According to PET-OMAD-S (machine-learned potential), ordered Hg0.2Mg0.8S0.2Se0.8 in R3m, #160 (remark: without LO-TO splitting) has a highest zone-center phonon frequency of 354 cm-1. At the hybrid DFT (HSE06) level, ordered Ba0.5Sr0.5Al2S2Se2 in C222, #21 shows a formation energy of -1.55 eV/atom.